First-principles data

| Formula | Space group | System | Functional | Remark | Result |
|---|---|---|---|---|---|
| alpha-quartz SiO2 | - | (Al_Si + F_i) complex, q = -1, point group C1 | HSE06 at r2SCAN's lattice | - | average distance between the defect Al atom and 3 neighboring O atoms 1.709 Å; bond length r(F–Si) in the defect centre 1.749 Å |
| calcium- and hafnium-codoped wurtzite Al0.75Sc0.25N, with 4.17% and 4.17% of cation sites occupied, respectively | - | fully relaxed, one Al32Sc12Hf2Ca2N48 SQS, uniform switching through the layered hexagonal (P6_3/mmc) structure | PBEsol | not checked against measurements | polarisation switching barrier 70.6 meV per formula unit; energy of the switched state relative to the initial state, with the dopant sites unchanged 17.2 meV per formula unit; half of the polarisation reversal 2P_s along the c-axis 108.0 μC/cm2 |
| diamond-cubic Ge | Fd-3m | B on Ge's site next to N on Ge's site, net spin 0 μB at charge 0 and 1 μB at charge -1 | HISS | the pair isn't bound at some charges; this method missed its lab check | ε(0/-) − Ev 0.78 eV; Ec − ε(0/-) 0.29 eV |
| hydroxylated rutile SnO2(110) (4.7 terminal OH nm⁻², 4.7 bridging OH nm⁻²) | - | reaction O-Sn(NMe2)3* + O → O-Sn(NMe2)2(NMeCH2)* + OH (hydrogen abstraction by a radical; following O-H* + Sn(NMe2)4 → O-Sn(NMe2)3* + HNMe2; the grafted Sn is bonded to one O and one OH of the surface), A = 1.29 nm² per surface cell | RPBE//r2SCAN+rVV10 | not checked against measurements; sensitive to the slab's thickness; the starting surface has a lower form | E(separated products) − E(separated reactants) -2.71 eV |
| N on O's site near the interface of amorphous Al2O3 on amorphous InGa3Zn2O8 | - | 1.2 Å into the amorphous Al2O3 from interface 1, at a site bonded to 2 Al + 1 Ga | HSE06 | one site in one model; includes a wider rearrangement of the stack; not converged with the cell's size; an unsure charge correction; this method missed its lab check | +4/+1 CTL referenced to the VBM of amorphous Al2O3 1.22 eV; (+4/+1) charge transition level below the CBM of amorphous Al2O3 4.22 eV |
| Bi3SbTe6 | #166 | point defect B_i, chemically ordered alloy | DD-RSH-CAM + a hydrogenic model with r2SCAN's band mass | a lower state may be missing; spin-orbit coupling matters here, and is left out; this method missed its lab check | ε(+/0) − Ev 0.56 eV; Ec − ε(+/0) 0.00 eV |
| AlV2C | #194 | Rh_i migration | PBEsol on r2SCAN geometries | not checked against measurements | barrier to migration parallel to the (001) plane 0.25 eV; dissolution energy of Rh at the rate-limiting saddle point (reference: bulk rhodium) 2.42 eV |
| interstitial H in amorphous In-Al-Zn oxide (In:Al:Zn = 3:1:2) | - | 154-atom sample no. 4 | HSE06 | a learned potential made the glass; the activation energy is too high, to judge by measurements on In-Ga-Zn oxides | activation energy for long-range migration out of the deepest trap site, charge +1 1.42 eV |
| TaN | #187 | freestanding 2.94-nm-thick (11-20)-oriented thin film, number of atomic layers N = 20 | r²SCAN | this method missed its lab check on elements' work functions; magnetic here, unlike the bulk, perhaps spuriously | work function 4.28 eV |
| α-AlF3 (01-12) surface with one additional AlF3 unit on it | - | reaction Al(dmae)2* + F* → AlF(dmae)2(g) (dmae = 2-dimethylaminoethoxide) at the added Al atom (originally bonded to 5 F), surface area of 1.92 nm² per cell | rev-vdW-DF2//r2SCAN+rVV10 | not checked against measurements | etch product desorption energy 3.24 eV |
| ferroelectric orthorhombic HfO2 | - | (C_O + La_Hf) complex, lowest-energy configuration for each charge state | HSE06 | the supercell may bias an open shell's anisotropy; not checked against measurements | ε(0/-1) − E_VBM at ΔV/V = -1.5% (hydrostatic) 3.265 eV; ε(0/-1) − E_VBM at ΔV/V = +1.5% (hydrostatic) 3.280 eV; (0/-1) charge transition level above the VBM at -2% biaxial strain in the (001) plane 3.175 eV; (0/-1) charge transition level above the VBM at -1% strain under uniaxial stress along [100] 3.231 eV |
| a-InGaZnO (In:Ga:Zn = 1:3:2) | - | O atom (bonded to 2 In and 1 Ga; 2.81 Å from the defect) at an O vacancy (charge +2; the missing O was bonded to 1 In, 1 Ga and 2 Zn; nearest metals Ga at 2.0 Å, Zn at 2.1 Å, Zn at 2.5 Å, In at 2.7 Å and Ga at 3.5 Å) | LAK on r2SCAN geometries | such values missed their lab check; a learned potential made the glass; includes a lasting rearrangement of the glass | C_Q(¹⁷O) 3.78 MHz |